Computed values

## H2Cu3O2F4 (space group P21/c), Cl substitutional on O, site fraction 1/8
r2SCAN results
remark: not the ground state
a: 5.547 Å
lattice parameter b: 4.850 Å
unit-cell parameter c: 10.06 Å
avg. dopant–NN distance: 1.807 Å
lattice volume change on a per-atom basis: 3.525 %

## AlW5Ta6 (space group C2/m), Re substitutional on W (site 3 of 3), site fraction 1/10
r2SCAN results
substitution energy E_sub: -0.87 eV

## Ti4WN5 (space group Fmmm)
r2SCAN results
remark: doubtful: the k-mesh, or the interpolation on it, may be too coarse
a: 4.266 Å
lattice parameter b: 4.261 Å

## VLi3OF5 (space group P1)
HSE06 results
calculated electronic gap between occupied and empty levels: 4.392 eV
largest local magnetic moment (spin contribution): 0.798 Bohr magnetons

## Al, (0001) film, about 14 Å thick, with Ag for the outermost Al
LDA results
calculated VBM–CBM gap: 0.00 eV

## Pt3Ti5 (space group Cmmm)
MACE-MPA-0 (machine-learned potential) results
formation energy: -0.73 eV per atom

## AlZnCu2Te4 (space group I-42m)
r2SCAN+rVV10+SOC results
electronic density of states near the Fermi level (within about 0.4 eV): 0.426 states/eV per atom

## SrCaAu2Ga2 (space group C2/m)
PBEsol results
a: 7.876 Å
lattice parameter b: 4.549 Å
unit-cell parameter c: 7.532 Å
mass density: 8.137 g/cm³
mean nearest-neighbor separation: 2.828 Å
average distance between Sr and its 14 nearest neighbours: 3.441 Å

## PdNb6Ta5 (space group Immm), neutral Ta vacancy (site 2 of 3), cell size N_atoms = 24
r2SCAN results
mean outward NN displacement Δr around the defect: -0.117 Å
max. displacement of host atoms: 0.163 Å

## MnScCsBr6(11-20) slab (space group P312), 6.8 Å thick film
HISS results
ionization potential (IP): 8.08 eV

## LaYRu4 (space group F-43m)
r2SCAN+SOC results
electronic density of states near the Fermi level (within about 0.4 eV): 1.246 states/eV per atom

## La4PSbAs2 (space group Cmmm)
HSE06 results
electronic density of states near the Fermi level (within about 0.4 eV): 0.081 states/eV per atom

## Pb2O3 (space group Pnma), (001) surface, 8.8 Å film
HISS results
calculated VBM–CBM gap: 2.21 eV

## InGa3As3Sb (space group P3m1)
r2SCAN results
calculated electronic gap between occupied and empty levels: 0.000 eV

## AgYSSe(0001) slab (space group R-3m), 10.9 Å thick film
HISS results
electron affinity χ: 4.23 eV

## Ge3Se4(110) slab (space group C2/m), 14.3 Å thick film
OFR2 results
E_vac − E_F: 4.96 eV

## In2Te (space group C2/m)
PBEsol+D3(BJ) results
remark: doubtful: it includes the strain energy of another functional's geometry
formation energy: -0.12 eV per atom
measured: In2Te (phase not stated): formation enthalpy -19.1 kcal/mol, or -0.276 eV/atom (298 K)

## NiSr2Ge (space group R3m)
MACE-MPA-0 (machine-learned potential) results
remark: without LO-TO splitting
highest optical phonon frequency at Γ: 181 cm-1

## RuCrTa6(100) slab (space group I4/mmm), 8.9 Å thick film
r2SCAN results
electronic density of states near the Fermi level (within about 0.2 eV): 0.924 states/eV per atom

## LaPdGa (space group P-62m)
r2SCAN results
calculated VBM–CBM gap: 0.00 eV

## AlGa2InSe6 (space group C2/c)
r2SCAN results
formation energy: -0.70 eV per atom

## TlAg2AsS4(010) slab (space group I222), 10.1 Å thick film
PBEsol results
E_surf: 0.17 J/m2

## Ti3NbS8 (space group P-3m1)
HSE06+D3(BJ) results
electronic density of states near the Fermi level (within about 0.4 eV): 0.229 states/eV per atom

## W4B3, (010) surface slab, thickness ~8 Å, Mo replacing the outermost W atoms
vdW-DF3-opt1 results
electronic density of states near the Fermi level (within about 0.2 eV): 0.611 states/eV per atom

## Al7NiTi4(001) slab (space group Immm), 18.0 Å thick film
PBEsol results
E_surf: 1.87 J/m2

## plumbic oxide (space group Pnma)
MS0 results
remark: doubtful: it includes the strain energy of another functional's geometry
formation energy: -0.81 eV per atom
measured: PbO2 (plattnerite, P42/mnm): formation enthalpy -0.9584 eV/atom (298.15 K)

## NbPtCu (space group P-6m2)
BEEF-vdW results
calculated VBM–CBM gap: 0.00 eV

## La2CoAg (space group P21/m)
r2SCAN results
formation energy: -0.10 eV per atom

## Ag2MnSiS4 (space group I-42m)
PBEsol results
remark: doubtful: two programs disagree under PBEsol
effective mass of electrons: 1.94 m₀

## AlCuIrMg (space group F-43m), Ni substitutional on Ir, site fraction 1/8
r2SCAN results
remark: doubtful
electronic density of states near the Fermi level (within about 0.4 eV): 0.361 states/eV per atom

## KTl2Br3 (space group Immm)
r2SCAN+SOC results
remark: doubtful: it includes the strain energy of another functional's geometry
formation energy: -1.34 eV per atom

## Mg2SrP2O8(10-11) slab (space group P-3), 11.8 Å thick film
HSE12s results
remark: doubtful: it includes the strain energy of another functional's geometry
E_surf: 0.52 J/m2